- tetragonal ordered Cs0.5K0.5AgF3 (I422): DFT (PBEsol) (remark: doubtful: the cell and its end members may not have kept one structure) excess enthalpy over a mechanical mixture of I4/mcm CsAgF3 and I4/mcm KAgF3 3.477 meV/atom